DFT results

With GGA-PBE, we obtain for ilmenite-type LiTaO3 (R-3) (+1.8% shear strain between [11-20] and [0001]) a strain energy of 0.164 meV/atom and a tangential stress of 0.255 GPa.
Calculations on NbLiS₃ (R3c, No. 161) (-1.5% biaxial strain parallel to (0001)) with r2SCAN+D3(BJ)-ATM yield a calculated band gap of 0.99 eV.
With GLLB-SC, we obtain for rhombohedral TiBaO₃ (+1.5% biaxial strain parallel to (0001)) (remark: doubtful: the result may have an error that comes from the set-up or the analysis) a directional harmonic mean hole mass ⟨1/mh*⟩⁻¹ of 1.594 mₑ.
Calculations on NbTi₃N₄ (R3̄m, No. 166) with GGA-PBEsol yield a unit-cell edge length a of 2.995 Å, a cell parameter along the c axis of 59.29 Å, a mass per unit volume of 6.328 g/cm³, a nearest-neighbor distance averaged over all atoms of 2.113 Å, a min. Nb–1NN distance of 2.186 Å and a distance from niobium to the furthest atom in its first coordination sphere of 2.189 Å.